Simulation summary

We ran harmonic transition-state theory on r²SCAN+rVV10//rev-vdW-DF2 on the reaction Ru(OH)* → RuO* + H* on Ru(10-11) (remark: the same calculation in rev-vdW-DF2 missed its lab check on barriers; a much lower path may exist) and found that its log10 of the forward rate constant in s⁻¹ (200 °C) is -0.7, its log10 of the forward rate constant in s⁻¹ (300 °C) is 1.5, its log10 of the forward rate constant in s⁻¹ (400 °C) is 3.0 and its log10 of the backward rate constant in s⁻¹ (300 °C, per site at unit coverages) is 0.3.
When the reaction Al(acac)Cl2* → Al(acac)Cl* + Cl* on Al/Rh-terminated RhAl(110) (acac: acetylacetonate) is calculated with harmonic transition-state theory on r²SCAN+rVV10//rev-vdW-DF2 (remark: the same calculation in rev-vdW-DF2 missed its lab check on barriers), the log10 of the forward rate constant in s⁻¹ (200 °C) is 8.5, the log10 of the forward rate constant in s⁻¹ (300 °C) is 9.2, the log10 of the forward rate constant in s⁻¹ (400 °C) is 9.7, the log10 of the backward rate constant in s⁻¹ (300 °C, per site at unit coverages) is 6.5 and the log10 of the reaction probability per collision from the gas (300 °C) is 0.0.
We ran harmonic transition-state theory on r²SCAN+rVV10//rev-vdW-DF2 on the reaction Mo(N(CH3)2)* → Mo* + N(CH3)2* on Mo(321) (remark: the same calculation in rev-vdW-DF2 missed its lab check on barriers) and found that its log10 of the forward rate constant in s⁻¹ (200 °C) is 9.0, its log10 of the forward rate constant in s⁻¹ (300 °C) is 9.7, its log10 of the forward rate constant in s⁻¹ (400 °C) is 10.1 and its log10 of the backward rate constant in s⁻¹ (300 °C, per site at unit coverages) is 6.6.
When the reaction CNCNC* → CNC* + CN* on Ni(111) is calculated with harmonic transition-state theory on rev-vdW-DF2 (remark: this method missed its lab check on barriers), the log10 of the forward rate constant in s⁻¹ (200 °C) is 6.5, the log10 of the forward rate constant in s⁻¹ (300 °C) is 7.7, the log10 of the forward rate constant in s⁻¹ (400 °C) is 8.6 and the log10 of the backward rate constant in s⁻¹ (300 °C, per site at unit coverages) is 6.1.
When the reaction CHNH* → HCN* + H* on Al/Co-terminated CoAl(110) is calculated with harmonic transition-state theory on optB88-vdW//rev-vdW-DF2 (remark: the same calculation in rev-vdW-DF2 missed its lab check on barriers), the log10 of the forward rate constant in s⁻¹ (200 °C) is 0.7, the log10 of the forward rate constant in s⁻¹ (300 °C) is 3.0, the log10 of the forward rate constant in s⁻¹ (400 °C) is 4.5 and the log10 of the backward rate constant in s⁻¹ (300 °C, per site at unit coverages) is -2.2.
When the decomposition of adsorbed CH2NC to adsorbed CH2 and CN over the Mo/N-terminated (001) surface of β-Mo2N is calculated with harmonic transition-state theory on r²SCAN+rVV10//rev-vdW-DF2 (remark: the same calculation in rev-vdW-DF2 missed its lab check on barriers; the program warned about an electronic state), the log10 of the forward rate constant in s⁻¹ (200 °C) is 1.4, the log10 of the forward rate constant in s⁻¹ (300 °C) is 3.6 and the log10 of the forward rate constant in s⁻¹ (400 °C) is 5.1.
We ran harmonic transition-state theory on RPBE//rev-vdW-DF2 on the reaction H2* → 2 H* on Al-terminated θ-CuAl2(001) precovered with 9.6 Cl per nm² (in-plane cell area 1.46 nm²) (remark: the surface itself rearranges; the layer has a lower arrangement that the search missed; the saddle has no imaginary mode on a rigid slab; may include a further rebuilding of the surface; DFT didn't follow the whole path) and found that its log10 of the forward rate constant in s⁻¹ (200 °C) is -1.7, its log10 of the forward rate constant in s⁻¹ (300 °C) is 0.4, its log10 of the forward rate constant in s⁻¹ (400 °C) is 1.8 and its log10 of the backward rate constant in s⁻¹ (300 °C, per site at unit coverages) is 2.1.
We ran harmonic transition-state theory on r²SCAN+rVV10//rev-vdW-DF2 on the decomposition of surface-bound CH3CH2CH2CH3 to surface-bound CH3CH2CH2CH2 and hydrogen adatom on Rh(211) (remark: the same calculation in rev-vdW-DF2 missed its lab check on barriers; the slab's lower magnetic state isn't used) and found that its log10 of the forward rate constant in s⁻¹ (200 °C) is 8.5, its log10 of the forward rate constant in s⁻¹ (300 °C) is 9.1, its log10 of the forward rate constant in s⁻¹ (400 °C) is 9.6, its log10 of the backward rate constant in s⁻¹ (300 °C, per site at unit coverages) is 5.9 and its log10 of the reaction probability per collision from the gas (300 °C) is 0.0.
We ran harmonic transition-state theory on RPBE//rev-vdW-DF2 on Ti(C2H5)Br3(a) + H(a) → TiBr3(a) + C2H6(a) on Al3Ti(110) (Al-terminated) and found that its log10 of the forward rate constant in s⁻¹ (200 °C, per site at unit coverages) is 7.5, its log10 of the forward rate constant in s⁻¹ (300 °C, per site at unit coverages) is 8.6 and its log10 of the forward rate constant in s⁻¹ (400 °C, per site at unit coverages) is 9.4.
When the decomposition of surface-bound CF2 to surface-bound CF and fluorine adatom on Co(0001) is calculated with harmonic transition-state theory on r²SCAN+rVV10//rev-vdW-DF2 (remark: the same calculation in rev-vdW-DF2 missed its lab check on barriers), the log10 of the forward rate constant in s⁻¹ (200 °C) is 10.1, the log10 of the forward rate constant in s⁻¹ (300 °C) is 10.6, the log10 of the forward rate constant in s⁻¹ (400 °C) is 10.9 and the log10 of the backward rate constant in s⁻¹ (300 °C, per site at unit coverages) is -1.4.
We ran harmonic transition-state theory on rev-vdW-DF2 on the decomposition of surface-bound CH2CHCHCH2O to surface-bound CH2CHCHCH2 and oxygen adatom on Ir(211) (remark: this method missed its lab check on barriers) and found that its log10 of the forward rate constant in s⁻¹ (200 °C) is 1.7, its log10 of the forward rate constant in s⁻¹ (300 °C) is 3.9, its log10 of the forward rate constant in s⁻¹ (400 °C) is 5.4 and its log10 of the backward rate constant in s⁻¹ (300 °C, per site at unit coverages) is -4.0.
We ran harmonic transition-state theory on r²SCAN+rVV10//rev-vdW-DF2 on the reaction SiH2OCH(CH3)2* → CH3CH(CH3)O* + SiH2* on Si-terminated C49-TiSi2(021) (axes a < c < b) (remark: the same calculation in rev-vdW-DF2 missed its lab check on barriers) and found that its log10 of the forward rate constant in s⁻¹ (200 °C) is 9.3, its log10 of the forward rate constant in s⁻¹ (300 °C) is 9.8, its log10 of the forward rate constant in s⁻¹ (400 °C) is 10.2 and its log10 of the backward rate constant in s⁻¹ (300 °C, per site at unit coverages) is 5.1.
We ran harmonic transition-state theory on RPBE//rev-vdW-DF2 on iodine transfer from adsorbed SiClI3 to the Si-terminated TiSi(210) surface (b < c < a setting) to form adsorbed SiClI2 (remark: an adsorbate has partly split; it probably has a faster way to split) and found that its log10 of the forward rate constant in s⁻¹ (200 °C) is 9.0, its log10 of the forward rate constant in s⁻¹ (300 °C) is 9.6 and its log10 of the forward rate constant in s⁻¹ (400 °C) is 10.0.
When scission of SiCl2F2* into SiCl2F* and F* on the (011) face of PtSi terminated by Si (axes b < a < c) is calculated with harmonic transition-state theory on optB88-vdW//rev-vdW-DF2 (remark: the same calculation in rev-vdW-DF2 missed its lab check on barriers), the log10 of the forward rate constant in s⁻¹ (200 °C) is 3.5, the log10 of the forward rate constant in s⁻¹ (300 °C) is 5.1, the log10 of the forward rate constant in s⁻¹ (400 °C) is 6.1, the log10 of the backward rate constant in s⁻¹ (300 °C, per site at unit coverages) is -4.7 and the log10 of the reaction probability per collision from the gas (300 °C) is -7.6.
We ran harmonic transition-state theory on optB88-vdW//rev-vdW-DF2 on the elementary step SiHF3* → SiF3* + H* at the Co/Si-terminated (100) surface of CoSi (remark: the same calculation in rev-vdW-DF2 missed its lab check on barriers) and found that its log10 of the forward rate constant in s⁻¹ (200 °C) is 11.5, its log10 of the forward rate constant in s⁻¹ (300 °C) is 11.8, its log10 of the forward rate constant in s⁻¹ (400 °C) is 12.1, its log10 of the backward rate constant in s⁻¹ (300 °C, per site at unit coverages) is 10.9 and its log10 of the reaction probability per collision from the gas (300 °C) is 0.0.
When surface decomposition of CH3F* to CH3* + F* on the Si termination of Mo3Si(110) is calculated with harmonic transition-state theory on optB88-vdW//rev-vdW-DF2 (remark: the same calculation in rev-vdW-DF2 missed its lab check on barriers; a structure isn't fully relaxed), the log10 of the forward rate constant in s⁻¹ (200 °C) is 5.2, the log10 of the forward rate constant in s⁻¹ (300 °C) is 6.6, the log10 of the forward rate constant in s⁻¹ (400 °C) is 7.6, the log10 of the backward rate constant in s⁻¹ (300 °C, per site at unit coverages) is -10.1 and the log10 of the reaction probability per collision from the gas (300 °C) is -5.5.
When the reaction Co(iPr-amd)* → Co* + iPr-amd* on Co/Si-terminated CoSi2(110) (iPr-amd: N,N'-diisopropylacetamidinate) is calculated with harmonic transition-state theory on optB88-vdW//rev-vdW-DF2 (remark: the same calculation in rev-vdW-DF2 missed its lab check on barriers), the log10 of the forward rate constant in s⁻¹ (200 °C) is 8.3, the log10 of the forward rate constant in s⁻¹ (300 °C) is 9.0, the log10 of the forward rate constant in s⁻¹ (400 °C) is 9.5 and the log10 of the backward rate constant in s⁻¹ (300 °C, per site at unit coverages) is 5.8.
We ran harmonic transition-state theory on rev-vdW-DF2 on Al(C2H5)F(a) → AlF(a) + C2H5(a) at the Al-terminated Al3Ta(110) surface (remark: this method missed its lab check on barriers; the saddle has no imaginary mode on a rigid slab; the saddle is mainly another motion than the bond's breaking) and found that its log10 of the forward rate constant in s⁻¹ (200 °C) is 2.6, its log10 of the forward rate constant in s⁻¹ (300 °C) is 4.4, its log10 of the forward rate constant in s⁻¹ (400 °C) is 5.7 and its log10 of the backward rate constant in s⁻¹ (300 °C, per site at unit coverages) is 10.0.
We ran harmonic transition-state theory on r²SCAN+rVV10//rev-vdW-DF2 on bond cleavage in Ta(NH)Br3* yielding TaNBr3* + H* on ε-TaN(10-11) terminated by N atoms (remark: the same calculation in rev-vdW-DF2 missed its lab check on barriers) and found that its log10 of the forward rate constant in s⁻¹ (200 °C) is 8.2, its log10 of the forward rate constant in s⁻¹ (300 °C) is 9.1, its log10 of the forward rate constant in s⁻¹ (400 °C) is 9.7 and its log10 of the backward rate constant in s⁻¹ (300 °C, per site at unit coverages) is -2.3.
When SiCH3* → CH3* + Si* on the (111) face of NiSi2 terminated by Si is calculated with harmonic transition-state theory on RPBE//rev-vdW-DF2, the log10 of the forward rate constant in s⁻¹ (200 °C) is 1.3, the log10 of the forward rate constant in s⁻¹ (300 °C) is 3.3, the log10 of the forward rate constant in s⁻¹ (400 °C) is 4.7 and the log10 of the backward rate constant in s⁻¹ (300 °C, per site at unit coverages) is 0.2.
When cyclo[C(CH2CH3)(SiCl3)CHCHCHCH]* + * → cyclo[C(CH2CH3)(SiCl2)CHCHCHCH]* + Cl* on NiSi(111) (Ni/Si-terminated) is calculated with harmonic transition-state theory on rev-vdW-DF2 (remark: this method missed its lab check on barriers), the log10 of the forward rate constant in s⁻¹ (200 °C) is -0.3, the log10 of the forward rate constant in s⁻¹ (300 °C) is 2.1, the log10 of the forward rate constant in s⁻¹ (400 °C) is 3.7, the log10 of the backward rate constant in s⁻¹ (300 °C, per site at unit coverages) is -9.9 and the log10 of the reaction probability per collision from the gas (300 °C) is -2.7.
When CH3 transfer from adsorbed Si(CH3)(OC(CH3)(CHC(CH3)(O))) to the Cu(111) surface leaving adsorbed SiOC(CH3)(CHC(CH3)(O)) is calculated with harmonic transition-state theory on r²SCAN+rVV10//rev-vdW-DF2 (remark: the same calculation in rev-vdW-DF2 missed its lab check on barriers), the log10 of the forward rate constant in s⁻¹ (200 °C) is -3.5, the log10 of the forward rate constant in s⁻¹ (300 °C) is -0.5, the log10 of the forward rate constant in s⁻¹ (400 °C) is 1.6 and the log10 of the backward rate constant in s⁻¹ (300 °C, per site at unit coverages) is 8.3.
We ran harmonic transition-state theory on RPBE//rev-vdW-DF2 on the reaction NH* → H* + N* on Mo/Si-terminated tetragonal MoSi2(110) and found that its log10 of the forward rate constant in s⁻¹ (200 °C) is -0.8, its log10 of the forward rate constant in s⁻¹ (300 °C) is 1.6, its log10 of the forward rate constant in s⁻¹ (400 °C) is 3.3 and its log10 of the backward rate constant in s⁻¹ (300 °C, per site at unit coverages) is 2.1.
When the breakup of surface-bound Ti(CH3C(CH2)CH3)(CH3)Cl2 into Ti(CH3)Cl2 and CH3C(CH2)CH3 adsorbates on aluminum-terminated gamma-TiAl(110) is calculated with harmonic transition-state theory on r²SCAN+rVV10//rev-vdW-DF2 (remark: the same calculation in rev-vdW-DF2 missed its lab check on barriers; no saddle, as the path falls straight to the products; the slab's lower magnetic state isn't used), the log10 of the forward rate constant in s⁻¹ (200 °C) is 12.3, the log10 of the forward rate constant in s⁻¹ (300 °C) is 12.8 and the log10 of the forward rate constant in s⁻¹ (400 °C) is 13.1.
We ran harmonic transition-state theory on optB88-vdW//rev-vdW-DF2 on the reaction dmap* → CH3N(CH3)CH2C(CH3)O* + H* on Ni-terminated δ-Ni2Si(100) (axes b < a < c) (dmap: 1-dimethylamino-2-propoxide) (remark: the same calculation in rev-vdW-DF2 missed its lab check on barriers) and found that its log10 of the forward rate constant in s⁻¹ (200 °C) is 2.2, its log10 of the forward rate constant in s⁻¹ (300 °C) is 4.1, its log10 of the forward rate constant in s⁻¹ (400 °C) is 5.5 and its log10 of the backward rate constant in s⁻¹ (300 °C, per site at unit coverages) is 7.6.
We ran harmonic transition-state theory on rev-vdW-DF2 on the reaction CH3CH2CH2CH* → CH3CH2CH2C* + H* on Si-terminated NbSi2(10-12) (remark: this method missed its lab check on barriers) and found that its log10 of the forward rate constant in s⁻¹ (200 °C) is 8.8, its log10 of the forward rate constant in s⁻¹ (300 °C) is 9.6, its log10 of the forward rate constant in s⁻¹ (400 °C) is 10.1 and its log10 of the backward rate constant in s⁻¹ (300 °C, per site at unit coverages) is 6.7.
We ran harmonic transition-state theory on rev-vdW-DF2 on the reaction CH2CHCHCCCH2* → CH2CCCHCHCH* + H* on Al/Ir-terminated IrAl(110) (remark: this method missed its lab check on barriers) and found that its log10 of the forward rate constant in s⁻¹ (200 °C) is 6.6, its log10 of the forward rate constant in s⁻¹ (300 °C) is 7.8, its log10 of the forward rate constant in s⁻¹ (400 °C) is 8.6, its log10 of the backward rate constant in s⁻¹ (300 °C, per site at unit coverages) is 5.6 and its log10 of the reaction probability per collision from the gas (300 °C) is 0.0.
We ran harmonic transition-state theory on optB88-vdW//rev-vdW-DF2 on the reaction Al(N(CH3)2)(dmap)* → Al(dmap)* + N(CH3)2* on Al/Ni-terminated NiAl(110) (dmap: 1-dimethylamino-2-propoxide) (remark: the same calculation in rev-vdW-DF2 missed its lab check on barriers) and found that its log10 of the forward rate constant in s⁻¹ (200 °C) is 2.6, its log10 of the forward rate constant in s⁻¹ (300 °C) is 4.5, its log10 of the forward rate constant in s⁻¹ (400 °C) is 5.8 and its log10 of the backward rate constant in s⁻¹ (300 °C, per site at unit coverages) is 11.4.
When scission of surface-bound HCOOH into surface-bound HCO and OH on W(110) is calculated with harmonic transition-state theory on optB88-vdW//rev-vdW-DF2 (remark: the same calculation in rev-vdW-DF2 missed its lab check on barriers), the log10 of the forward rate constant in s⁻¹ (200 °C) is 11.4, the log10 of the forward rate constant in s⁻¹ (300 °C) is 11.8, the log10 of the forward rate constant in s⁻¹ (400 °C) is 12.0, the log10 of the backward rate constant in s⁻¹ (300 °C, per site at unit coverages) is -1.8 and the log10 of the reaction probability per collision from the gas (300 °C) is 0.0.
We ran harmonic transition-state theory on optB88-vdW//rev-vdW-DF2 on the elementary step CH3C(CH3)O* → CH3CCH3* + O* at the N/Ti-terminated (100) surface of TiN (remark: the same calculation in rev-vdW-DF2 missed its lab check on barriers) and found that its log10 of the forward rate constant in s⁻¹ (200 °C) is 6.2, its log10 of the forward rate constant in s⁻¹ (300 °C) is 7.5, its log10 of the forward rate constant in s⁻¹ (400 °C) is 8.4, its log10 of the backward rate constant in s⁻¹ (300 °C, per site at unit coverages) is 11.6 and its log10 of the reaction probability per collision from the gas (300 °C) is -1.3.
When the reaction CH2NH2* → CHNH2* + H* on Si-terminated ZrSi2(021) (axes c < a < b) is calculated with harmonic transition-state theory on rev-vdW-DF2 (remark: this method missed its lab check on barriers), the log10 of the forward rate constant in s⁻¹ (200 °C) is 1.4, the log10 of the forward rate constant in s⁻¹ (300 °C) is 3.4, the log10 of the forward rate constant in s⁻¹ (400 °C) is 4.8 and the log10 of the backward rate constant in s⁻¹ (300 °C, per site at unit coverages) is 4.5.
We ran harmonic transition-state theory on r²SCAN+rVV10//rev-vdW-DF2 on the reaction AlH(MeCp)* → Al(MeCp)* + H* on Al/Sc-terminated Al3Sc(111) (remark: the same calculation in rev-vdW-DF2 missed its lab check on barriers) and found that its log10 of the forward rate constant in s⁻¹ (200 °C) is 11.0, its log10 of the forward rate constant in s⁻¹ (300 °C) is 11.4, its log10 of the forward rate constant in s⁻¹ (400 °C) is 11.7 and its log10 of the backward rate constant in s⁻¹ (300 °C, per site at unit coverages) is 8.8.